According to r²SCAN+rVV10, bismuth replacing sulfur in 2H-tungsten(IV) sulfide in P63/mmc has a N_unpaired (q = 0) of 1, a N_unpaired (q = -1) of 0.0 and a Bi site-projected magnetic moment inside the PAW augmentation sphere, defect charge 0 of 0.22 Bohr magnetons.